DFT results

When tetragonal WHf2Si2 (P4/mbm, tetragonal) is calculated with DFT (r2SCAN), the lattice constant a is 6.643 Å, the lattice constant c is 3.741 Å, the density is 12.01 g/cm³, the mean distance to the nearest neighbour is 2.538 Å and the shortest distance between two atoms is 2.403 Å.